Crystal & System & Method & Remark & ¹⁷O C_Q [MHz] \\
\hline
glassy InGaZnO$_4$ & O atom (bonded to 2 In and 2 Zn; 3.88 Å from the defect) at interstitial H (charge +1; as a hydroxyl; nearest metals In at 2.6 Å, In at 2.6 Å, In at 2.8 Å, Ga at 3.3 Å and In at 3.3 Å) & LAK on r²SCAN geometries & such values missed their lab check; a learned potential made the glass; the sign means little, as η is near 1 & 3.38 \\